Simulation summary

Tl₂Cu₂SiTe₄ [Ibam]
functional: r2SCAN+rVV10
bulk modulus K: 30 GPa